[DFT-r2SCAN] V2Mn3Ga [P-3m1, #164]: shear modulus = 77 GPa, Young's modulus = 179 GPa
[r²SCAN+U] CaCrF6 [R-3, #148] (remark: the magnetic order is undecided): largest atomic moment = 1.64 μB, magnetisation = 0.20 T, lead of parallel spins over the best other order = 0.0 meV per magnetic atom
[DFT-r2SCAN] HfSn2O6 [P42/mnm, #136]: formation energy = -2.49 eV per atom
[DFT-r2SCAN] CaLa2SnN [P4/mmm, #123]: magnetic moment = 0.00 μB per atom